## Co₃RuAg₆Cu₆ (Pm), ε = +1% along [100], all other strain components zero
PBEsol results
density of states within about 0.4 eV of the Fermi level: 0.706 states/eV per atom
spin polarisation near the Fermi level: -46.39 %
largest spin moment on one atom: 1.759 μB
energy relative to the unstrained cell: 1.053 meV/atom
uniaxial stress, positive in tension: 2.520 GPa